Task: estimate the r2SCAN on HSE06 geometries result for the (H$_\text{i}$–Mg$_\text{Hf}$) defect complex in monoclinic HfO$_{2}$ (charge 0, spin 1/2, about C1 symmetry, nucleus: Hf with 7 O at 2.06 to 2.17 Å, 2.06 Å from the atom with the most spin) (remark: this charge is never the stable one; the isotropic part lacks core polarization).
Answer: ¹⁷⁷Hf Fermi contact hyperfine interaction -22.3 MHz and b(¹⁷⁷Hf) in A∥ = a + 2b 0.70 MHz

Q: What does DD-PBE0 on HSE06 geometries give for a vacancy of O next to interstitial H in HfZrO4 in Pc (polar orthorhombic phase, Hf and Zr in alternate (001) planes, charge -2, spin 1/2, on the O site with 1 Hf and 2 Zr at a mean 2.11 Å, about C1 symmetry, nucleus: Hf with 1 H at 2.02 Å and 6 O at 2.03 to 2.19 Å, 3.7 Å from the atom with the most spin) (remark: hardly checked against measurements for such a metal; the isotropic part lacks core polarization)?
A: The ¹⁷⁷Hf Fermi contact hyperfine interaction is 15.9 MHz and the b(¹⁷⁷Hf) in A∥ = a + 2b is 1.48 MHz.

Task: estimate the PBEsol on HSE06 geometries result for B on Si's site in HfSiO4 in I41/amd (charge +1, spin 1, about C2v symmetry, nucleus: Hf with 8 O at 2.05 to 2.32 Å, 2.32 Å from the atom with the most spin, mean of 2 alike) (remark: a lower, rearranged state exists; another electronic state than HSE06's; the isotropic part lacks core polarization).
Answer: ¹⁷⁷Hf Fermi contact hyperfine interaction -3.83 MHz and b(¹⁷⁷Hf) in A∥ = a + 2b 0.84 MHz